{"compound": "BaCO3", "space_group": "P63mc", "method": "r2SCAN meta-GGA", "largest coupling of a longitudinal thickness vibration [%]": 7.8, "largest longitudinal piezoelectric strain coefficient [pC/N]": 10.2, "largest longitudinal piezoelectric stress coefficient [C/m²]": 0.49, "largest longitudinal piezoelectric voltage coefficient [mV m/N]": 165.0, "hydrostatic piezoelectric coefficient [pC/N]": 9.7, "largest piezoelectric shear coefficient [pC/N]": 8.3}
{"compound": "rhombohedral NaIO3", "space_group": "#161", "method": "r2SCAN meta-GGA", "largest coupling of a longitudinal thickness vibration [%]": 24.4, "largest longitudinal piezoelectric strain coefficient [pC/N]": 24.3, "largest longitudinal piezoelectric stress coefficient [C/m²]": 1.02, "largest transverse coefficient e31,f of a clamped film [C/m²]": 0.31, "largest longitudinal piezoelectric voltage coefficient [mV m/N]": 275.5, "largest harvesting figure e31,f²/ε [GPa]": 1.2}
{"compound": "rhombohedral LiMgH3", "space_group": "#161", "method": "r2SCAN meta-GGA", "largest coupling of a longitudinal thickness vibration [%]": 0.4, "largest longitudinal piezoelectric strain coefficient [pC/N]": 1.6, "largest longitudinal piezoelectric stress coefficient [C/m²]": 0.19, "largest transverse coefficient e31,f of a clamped film [C/m²]": 0.20, "largest longitudinal piezoelectric voltage coefficient [mV m/N]": 16.4, "largest harvesting figure e31,f²/ε [GPa]": 0.4}
{"compound": "trigonal MoO3", "space_group": "#159", "method": "r2SCAN meta-GGA", "largest coupling of a longitudinal thickness vibration [%]": 59.7, "largest longitudinal piezoelectric strain coefficient [pC/N]": 56.2, "largest longitudinal piezoelectric stress coefficient [C/m²]": 2.57, "largest transverse coefficient e31,f of a clamped film [C/m²]": 3.56, "largest longitudinal piezoelectric voltage coefficient [mV m/N]": 237.0, "largest harvesting figure e31,f²/ε [GPa]": 58.6}